Simulation summary

- Ca₂PdH₄ in I4/mmm, neutral interstitial copper atom, simulation box of 35 atoms: HSE calculated gap between filled and empty levels 0.000 eV
- Bi₂S₂Se, neutral selenium vacancy in a sheet, simulation box of 35 atoms: GGA-PBEsol ionization energy 5.6 eV
- θ-MnN in I4/mmm, Ni substituting for Mn, 1 in 16: r2SCAN+rVV10 density of states within about 0.4 eV of the Fermi level 0.294 states/eV per atom, spin polarisation near the Fermi level 3.35 %, largest spin moment on one atom 3.457 μB
- SrRuAgP in P4/nmm: HSE calculated band gap 0.0 eV
- Sc5S2 in C2/c, (110) surface, 11.0 Å film: vdW-DF3-opt2 density of states within about 0.2 eV of the Fermi level 1.214 states/eV per atom
- Rh2O3(II)-type Al₂O₃, selenium at the oxygen position (site 1 of 2), substituted fraction x = 1/24: DSH calculated widest gap near the Fermi level 6.622 eV, calculated gap between filled and empty levels 6.622 eV; vs observed: undoped Al2O3 (phase not stated): band gap 8.8 eV (direct)
- CaHOF(100) slab in Pmn2₁, 10.6 Å slab: r2SCAN+rVV10 ionization energy 6.1 eV
- Ta₅W₄Ru(110) slab in P4/mmm, 9.0 Å slab: GGA-PBEsol work function 4.8 eV